Calculated properties

- P42/nmc tetragonal ZrO<sub>2</sub>, Sr on 6.25% of cation sites, compensating O vacancies on 3.12% of O sites, σ = 0, single SQS configuration, Zr<sub>30</sub>Sr<sub>2</sub>O<sub>62</sub>: DFT-HSE06 (remark: the same calculation in r2SCAN+rVV10 missed its lab check; functionals disagree widely) mean static dielectric constant at fixed strain 83.0, lowest eigenvalue of the clamped static dielectric tensor 25.0, middle principal static relative permittivity at fixed strain 53.7, largest principal static dielectric constant at fixed strain 170.2